DFT results

At the PBE0-D3(BJ) on r²SCAN+rVV10 geometries level, one He atom in bond-switch-generated a-SiO$_{2}$ of normal density (closest guest–host pair He···O at 2.57 Å, in one cell's bottleneck, bounded by a ring of 11 Si plus 11 O and centred 2.53 Å from the nearest atom of the glass without the guest) (remark: the same calculation in r2SCAN+rVV10 missed its lab check on average over such films; the glass is a bond-switching model) shows an activation energy for permeation, from the gas phase to the top of the easiest path through the glass of 0.02 eV and an E$_{TS}$ − E$_{min}$ for diffusion (TS: highest point of the easiest path through the glass, min: lowest-energy site) of 0.07 eV.